Simulation summary

CrNi₉Sc₂ (space group No. 123), uniaxial strain ∥ [001]: +0.5%
functional: PBEsol+SOC
total magnetic moment per atom: 0.07 μ_B/atom

Fe₃SnTe₂ (space group No. 194)
functional: DFT-LDA
total magnetic moment per atom: 0.99 μ_B/atom

CeInZn (space group No. 194), (11-20) plane strained biaxially by +1.5%
functional: r²SCAN
remark: doubtful: it relaxed to a cell whose proportions differ from the given one's by over 8%
total magnetic moment per atom: 0.40 μ_B/atom

AlCo₅ (space group No. 189)
functional: DFT-LDA
total magnetic moment per atom: 1.02 μ_B/atom

CrPdSe₄ (space group No. 10), in the ferromagnetic phase
functional: r2SCAN+rVV10
total magnetic moment per atom: 0.43 μ_B/atom

In₂Mn (space group No. 123)
functional: r²SCAN
total magnetic moment per atom: 1.13 μ_B/atom

Gd₃In₅O₁₂ (space group No. 230)
functional: r²SCAN
total magnetic moment per atom: 1.05 μ_B/atom

CoF₃Tl (space group No. 123)
functional: optB86b-vdW
total magnetic moment per atom: 0.00 μ_B/atom

Cd₅O₁₂V₄ (space group No. 15), constrained to the V₄Mn₅O₁₂ lattice
functional: GGA-PBEsol
total magnetic moment per atom: 0.28 μ_B/atom

C₄MnNTe₅ (space group No. 15)
functional: HSE06+D3(BJ)
total magnetic moment per atom: 0.17 μ_B/atom

GaMgNi₂ (space group No. 225), constrained to the MgPd₂Ga lattice
functional: MS1
remark: doubtful
total magnetic moment per atom: 0.30 μ_B/atom

Cd₂Fe₃Ga (space group No. 123), constrained to the Fe₃GaAl₂ lattice
functional: DFT-LDA
remark: doubtful
total magnetic moment per atom: 0.66 μ_B/atom

Fe₃OsTa₄ (space group No. 123)
functional: AM05
total magnetic moment per atom: 0.43 μ_B/atom

Rh2Ni (space group C2/m), on the lattice of Co2Ni
functional: r²SCAN
total magnetic moment per atom: 0.38 μ_B/atom

AgMnS₄Ti (space group No. 74), (001) plane strained biaxially by -1.5%
functional: GGA-PBEsol
total magnetic moment per atom: 0.00 μ_B/atom

ordered Zr₀.₅Ti₀.₅Co (space group No. 131)
functional: GGA-PBEsol
total magnetic moment per atom: 0.22 μ_B/atom